Calculations on a neutral palladium monovacancy in Ta-Pd-Zn compound TaPdZn$_2$ (P4/mmm) (32-atom cell) with GGA-PBEsol yield a density of states within about 0.4 eV of the Fermi level of 0.456 states/eV per atom.